DFT results

compound; case; theory; remark; result
initially bare anatase TiO2(001), after adsorbing 5.5 HBr per nm²; 1.28 nm² cell; r2SCAN+rVV10; "a rebuilt layer, which a real surface needn't reach; the starting surface has a lower form"; "mean Bader charge before the modification (surface O bonded to 1 H of the added atoms) -1.13 e; mean Bader charge after the modification (surface O bonded to 1 H of the added atoms) -1.25 e; mean length of the intact back bonds to Ti before the modification (surface O bonded to 1 H of the added atoms) 1.958 Å; mean length of the intact back bonds to Ti after the modification (surface O bonded to 1 H of the added atoms) 2.053 Å"
GaN(10-10) slab, initially bare, with H surface coverage of 12.2 atoms per square nanometre; lateral cell area of 0.99 nm²; r2SCAN+rVV10; -; "mean Bader charge before the modification (surface N bonded to 1 H of the added atoms) -1.59 e; mean Bader charge after the modification (surface N bonded to 1 H of the added atoms) -1.49 e; mean length of the intact back bonds to Ga before the modification (surface N bonded to 1 H of the added atoms) 1.858 Å; mean length of the intact back bonds to Ga after the modification (surface N bonded to 1 H of the added atoms) 1.953 Å"